Calculated properties

Calculations on Sr on the Ga site in CuAu-ordered AlGaAs2 (P-4m2, No. 115) (ordered alloy) with DD-RSH-CAM (remark: a lower state may be missing; a further charge may be stable; this method missed its lab check) yield a highest stable charge of 1 e and a lowest stable charge of -1 e. Calculations on Br migration by the interstitial mechanism in RuSi (Pm-3m) (on the way Br takes a site of Si and pushes that atom out, under 1 bar of Br2, as if the solution stayed dilute and no compound formed) with r2SCAN+rVV10 + harmonic transition-state theory on rescaled r2SCAN geometries and vibrations (remark: not checked against measurements; the small cell strains the interstitial, raising its energy; the small cell strains the saddle, raising its energy; one saddle of the network is mostly a move of host atoms, with an assumed prefactor; the barrier differs much at the rougher settings that chose the path) yield a log10 of the permeability in atoms/(m s) (100 °C) of -145.1, a log10 of the permeability in atoms/(m s) (400 °C) of -72.6 and a log10 of the permeability in atoms/(m s) (800 °C) of -38.9. With HISS, we obtain for O-site F in amorphous In-Ga mixed oxide ([In]:[Ga] = 1:1) (on an O site originally bonded to Ga (1.82 Å), In (2.03 Å), Ga (2.11 Å)) (remark: a learned potential made the glass; not checked against measurements; one site in one model) a Fermi level, counted upwards from the conduction band minimum, at which the ion takes two electrons and parts into a neutral O vacancy and a distant ion (charge +1) of 0.17 eV. Calculations on B on Ga's site next to Ca on Ga's site in wurtzite GaN (P63mc) (charge -1) with DFT-r2SCAN (remark: such values missed their lab check) yield an initial-state N 1s binding-energy shift from the perfect crystal (one atom 1.1 Å from the defect's centre) of -0.99 eV, an initial-state N 1s binding-energy shift from the perfect crystal (one atom 2.2 Å from the defect's centre) of -1.16 eV, an initial-state N 1s binding-energy shift from the perfect crystal (mean over 2 atoms 2.7 Å from the defect's centre) of 0.06 eV, an initial-state N 1s binding-energy shift from the perfect crystal (mean over 2 atoms 3.0 Å from the defect's centre) of -1.50 eV and an initial-state N 1s binding-energy shift from the perfect crystal (one atom 3.6 Å from the defect's centre) of -1.17 eV. Calculations on OH adsorbed on a silicon-terminated Mo3Si(110) slab precovered with 17.7 oxygen atoms per nm² (cell cross-section 1.35 nm^2) with rev-vdW-DF2 (remark: the surface itself rearranges; the layer rearranges into a lower form than its reference; the layer has a lower arrangement that the search missed; may include a further rebuilding of the surface) yield a shortest bond from adsorbate O to surface Si of 1.61 Å and a O-H bond length within the adsorbate of 0.97 Å. With harmonic transition-state theory on r2SCAN+rVV10//rev-vdW-DF2, we obtain for the bond scission of adsorbed BHF2 that gives BHF* and F* on rhodium (100) (remark: the same calculation in rev-vdW-DF2 missed its lab check on barriers; the path may rise further; only an estimate, as no saddle converged; further bonds break past the saddle) a log10 of the forward rate constant in s⁻¹ (200 °C) of 10.2, a log10 of the forward rate constant in s⁻¹ (300 °C) of 10.6, a log10 of the forward rate constant in s⁻¹ (400 °C) of 10.8 and a log10 of the reaction probability per collision from the gas (300 °C) of -2.8. With rev-vdW-DF2, we obtain for the reaction AlH2(Me-amd)* → AlH2* + Me-amd* on Al-terminated NiAl(100) (Me-amd: N,N'-dimethylacetamidinate) (remark: the barrier may be far too high, as the path may not begin at the reactant's lowest pose) a Al-N distance in the transition state (breaking bond) of 2.71 Å, a magnitude of the transition state's imaginary frequency (rigid slab) of 89 cm-1, a net Bader charge on the adsorbate in the transition state of -1.70 e and a zero-point correction to the forward barrier of 0.00 eV. With HSE06 on r2SCAN geometries, we obtain for a Ga atom (with a share of the trapped electrons; neighbours O at 1.95, 2.04 and 2.15 Å; nearest metal Ga at 2.50 Å; 1.75 Å from the defect) at an O vacancy holding one H (charge -1; as H on metal; the missing O was bonded to 3 Ga; nearest metals Ga at 1.8 Å, Ga at 1.8 Å, Ga at 2.0 Å, Ga at 3.3 Å and Ga at 3.6 Å) in a-In-Ga-O (cation ratio In:Ga = 1:5) (remark: such values missed their lab check; a learned potential made the glass; metals trap two of the electrons, and in HSE06 such forms are almost never as stable as charge +1) a quadrupole coupling C_Q of ⁷¹Ga of -26.2 MHz and a field-gradient asymmetry η of 0.51. Calculations on Zr(cyclo[CCHCHCHCH]) adsorbed on Al-terminated D023-ZrAl3(110) with optB88-vdW//rev-vdW-DF2 (remark: the same calculation in rev-vdW-DF2 missed its lab check) yield a formation energy (against Zr(s), CH4(g) and H2(g)) of 4.27 eV. With transition-state theory on r2SCAN+rVV10, we obtain for the reaction Si-O + NH3 → Si-NH2 + H-O of one molecule with one Si-O bond in densified form of amorphous SiO2 (one typical bond, r = 1.62 Å, θ(Si–O–Si) = 125°, nearest neighbors of attacked Si: 4 O, of leaving O: 2 Si) (remark: not checked against measurements; the glass is a bond-switching model; other bonds change too; may be several orders of magnitude too high; a higher saddle may lie on the way; no tunnelling or back reaction) a log10 of the rate per bond in s⁻¹ (in equilibrium with the gas at 1 bar, 25 °C) of -36.3. Calculations on gaseous Ru(Me-amd)2(CO)2 (name: dicarbonylbis(N,N'-dimethylacetamidinato)ruthenium) with binary-encounter-Bethe (BEB) theory on G0W0 levels//ωB97X-D3(BJ) (remark: not checked against measurements) yield an electron-impact ionization rate coefficient (Maxwellian electrons, kT = 2 eV) of 2.2e-15 m³/s, an electron-impact ionization rate coefficient (Maxwellian electrons, kT = 3 eV) of 1.3e-14 m³/s, an electron-impact ionization rate coefficient (Maxwellian electrons, kT = 5 eV) of 6.9e-14 m³/s and an electron-impact ionization rate coefficient (Maxwellian electrons, kT = 10 eV) of 3.3e-13 m³/s. Calculations on the band of the C-C stretch of CH3 bonded to C (mixed with the rock of CH3 bonded to C; the highest in wavenumber of 4 such; 2 modes per cell) at the reacting site after the step SiH3(NiPr2) → SiH3* + NiPr2* on clean Ru(0001) (supercell cross-section 1.0 nm²) with rev-vdW-DF2 (remark: such values missed their lab check in r2SCAN+rVV10; the product may have lower forms) yield a harmonic wavenumber (intensity-weighted mean) of 1081 cm-1. With ωB97X-D3(BJ), we obtain for the reactant complex of the gas-phase abstraction ScCp2Cl + CH3 → ScCp2 + CH3Cl (doublet) an entropy at 298 K and 1 bar relative to the separated reactants of -128.3 J/(mol K), a Sc-C distance (additional bond between the two reactants) of 2.83 Å, a Sc-C Mayer bond order (additional bond between the two reactants) of 0.30, a total Hirshfeld charge on the first reactant's atoms of -0.13 e and a net spin population on the first reactant's atoms of 0.15. Calculations on an unsupported 6-cation-layer ZrO2 (-111) slab cleaved from the monoclinic P21/c phase (2 H2O adsorbed per face, 2 Gd for Zr and 1 O vacancy per 44 Å² cell, dopants in the outermost cation layer) with one-shot HSE06 on r2SCAN+rVV10 orbitals and geometries (remark: the same calculation in r2SCAN+rVV10 missed its lab check) yield a segregation energy from the film's middle (negative if favorable) of -0.898 eV per Gd. With TASK on r2SCAN geometries, we obtain for C-doped GaAlAs2 (P-4m2, 3.12% of As sites substituted, 6.8×10²⁰ cm⁻³) (neutral dopants arranged periodically in an ordered alloy, fixed undoped r2SCAN cell, without spin-orbit interaction) (remark: not checked against measurements) a dopant scattering potential for holes (rms matrix element times cell volume, between states 0.55 Å⁻¹ apart and 0.21 eV from the band edge) of 54 eV Å³. With DFT (LDA), we obtain for Pca2₁ Hf0.5Zr0.5O2 with 3.12% Sr on cation sites, compensated by vacancies on 1.56% of O sites ((001) thin film, -1% epitaxial strain, one Zr16Hf15SrO63 SQS supercell, lowest unconstrained path found for ferroelectric switching of 32 f.u.) (remark: not checked against measurements) a switching barrier of 33.2 meV per formula unit. Calculations on a defect pair of N on the O site and Al on the Sn site in rutile SnO2 (P4_2/mnm, No. 136) (charge -1, spin 1/2, about C2v symmetry, nucleus: O with 1 Al at 1.97 Å and 2 Sn at 2.04 to 2.05 Å, 2.79 Å from the atom with the most spin, mean of 4 alike) with r2SCAN on HSE06 geometries yield a quadrupole coupling eQVzz/h of ¹⁷O of 5.69 MHz and a net spin on the atom (in its Voronoi cell) of 0.013 electrons. With r2SCAN ΔSCF on r2SCAN+rVV10 geometries, we obtain for an Al atom (in C4H10Al; bonded to 2 C, and to 2 O of the surface) of reacted AlEt3 (split into C4H10Al (on Cu and O) and C2H5O (with O from the slab, with no bond to the surface)) on bare Cu2O(111) (coverage 0.81 per nm²) (remark: not checked against measurements; another termination may be more stable; the surface is metastable, as it has a lower form; other products may be lower) a core-level Al 2p3/2 binding-energy shift (relative to Al bonded to 3 C in gaseous AlEt3) of -0.53 eV, an initial-state part of the Al 2p3/2 shift (relative to Al bonded to 3 C in gaseous AlEt3) of 1.02 eV and a final-state (screening) part of the Al 2p3/2 shift (relative to Al bonded to 3 C in gaseous AlEt3) of -1.55 eV. Calculations on the reactant complex of the gas-phase ligand exchange Ti(N(CH3)2)2Cl2 + Zn(C2H5)2 → Ti(N(CH3)2)2(C2H5)Cl + Zn(C2H5)Cl (singlet state) with ωB97X-D3(BJ) yield a Zn-Cl distance (bond that the reaction forms) of 2.86 Å and a Zn-Cl Mayer bond order (bond that the reaction forms) of 0.09. With optB88-vdW on rev-vdW-DF2 geometries, we obtain for an ordered monolayer of the phosphonic acid C6H7O3P (R-PO(OH)2 → RPO3* + H2, R = phenyl) on clean Pt(111) (remark: this kind of calculation missed its lab check) a packing density with the lowest energy per molecule (out of 3.75, 4.28 and 5) of 5.00 molecules/nm². With DFT-HSE06, we obtain for F_i defect in amorphous Ga-Zn oxide, cation ratio Ga:Zn = 1:1 (mean over 5 sites with 1 Ga + 1 Zn around the defect's anion, Fermi level at the conduction band minimum, against ½F2) (remark: a learned potential made the glass; not checked against measurements) a formation energy (charge -1) of -3.68 eV. Calculations on the band of the antisymmetric deformation of CH3 bonded to Si (2 modes per cell) at the reacting site after the step SiH3CH3(g) → SiH3* + CH3* (at two bonded surface atoms (bare Si and bare Si)) on H-terminated Si(110) (apart from the reaction site) (supercell cross-section 1.3 nm²) with r2SCAN+rVV10 (remark: the product may have lower forms) yield a harmonic wavenumber of the band's lowest mode of 1431 cm-1 and a harmonic wavenumber of the band's highest mode of 1436 cm-1. With r2SCAN-D4//ωB97X-D3(BJ), we obtain for the gas-phase reaction between SiH2Cl2 and SiHCl yielding the insertion product SiH2ClSiHCl2 a reaction enthalpy at 298 K of -200.9 kJ/mol. Calculations on the product complex of the gas-phase abstraction Rh(EtCp)(CO)2 + O → Rh(cyclo[C(CHCH3)CHCHCHCH])(CO)2 + OH (spin multiplicity 3) with ωB97X-D3(BJ) yield an entropy at 298 K and 1 bar relative to the separated reactants of -99.3 J/(mol K), a Rh-O distance (additional bond between the two reactants) of 2.26 Å, a Rh-O Mayer bond order (additional bond between the two reactants) of 0.66, a total Hirshfeld charge on the first reactant's atoms of 0.46 e and a net spin population on the first reactant's atoms of 1.68.